Formula & Space group & Case & Theory & Remark & Result \\
\hline
NbPdSi & Pnma & Co substituting for Pd, 1 in 8 & DFT (PBEsol) & - & density of states N(E) averaged over approximately E$_{F}$ ± 0.4 eV 0.578 states/eV per atom \\
Si$_{2}$C & No. 119 & Ga$_\text{Si}$ defect (next to 4 C), 1 of 20 replaced & PBEsol+SOC & - & density of states N(E) averaged over approximately E$_{F}$ ± 0.4 eV 0.191 states/eV per atom \\
Ti$_{3}$Ni$_{4}$Ge$_{2}$Sn$_{2}$ & No. 71 & - & DFT (PBEsol) & - & density of states N(E) averaged over approximately E$_{F}$ ± 0.4 eV 0.725 states/eV per atom \\
Cu$_{3}$AgSr$_{2}$P$_{4}$ & No. 115 & Vac$_\text{Cu}$[0] defect (5-fold site), supercell size: 30 atoms & DFT (PBEsol) & - & density of states N(E) averaged over approximately E$_{F}$ ± 0.4 eV 0.369 states/eV per atom \\
AlGa$_{5}$N$_{5}$As & No. 8 & As$_\text{Ga}$[0] defect (site 5 of 5), supercell size: 36 atoms & DFT (LDA) & - & density of states N(E) averaged over approximately E$_{F}$ ± 0.4 eV 0.054 states/eV per atom \\
Ni$_{3}$Ag$_{2}$CuO$_{6}$ & No. 12 & - & DFT (PBEsol) & doubtful: it relaxed to a cell whose proportions differ from the given one's by over 8% & density of states N(E) averaged over approximately E$_{F}$ ± 0.4 eV 0.486 states/eV per atom; spin polarization around the Fermi energy 52.48 %; maximum atom-resolved spin moment 0.703 μB; energy of mixing ΔE$_{mix}$ (reference states: CuNiO$_{2}$ and AgNiO$_{2}$, both in space group R$\bar{3}$m) 8.156 meV atom⁻¹ \\
Nb3Te4 & P63/m & - & SCAN & - & density of states N(E) averaged over approximately E$_{F}$ ± 0.4 eV 0.411 states/eV per atom \\
AlB2-type TaB$_{2}$ & - & Y$_\text{Ta}$ defect, Y doping level: 6.25% & DFT (PBEsol) & - & density of states N(E) averaged over approximately E$_{F}$ ± 0.4 eV 0.302 states/eV per atom \\
Mg4Pd5Cu & P4/mmm & - & DFT (PBEsol) & - & density of states N(E) averaged over approximately E$_{F}$ ± 0.4 eV 0.304 states/eV per atom \\
CoLaAs$_{2}$ & No. 12 & Fe$_\text{Co}$ defect, 1 of 8 replaced & DFT (r2SCAN) & doubtful: the cells may differ in a second way, such as a distortion that only some of them made, so their differences needn't come from the stated change & density of states N(E) averaged over approximately E$_{F}$ ± 0.4 eV 0.582 states/eV per atom; spin polarization around the Fermi energy -2.89 %; net magnetic moment of the simulation cell (spin only) 9.959 μB \\
PdNiY$_{2}$Si & No. 8 & - & MS-B86bl & - & density of states N(E) averaged over approximately E$_{F}$ ± 0.4 eV 0.645 states/eV per atom \\
PtRhY & No. 74 & Vac$_\text{Y}$[0] defect, supercell size: 36 atoms & BEEF-vdW & - & density of states N(E) averaged over approximately E$_{F}$ ± 0.4 eV 0.745 states/eV per atom \\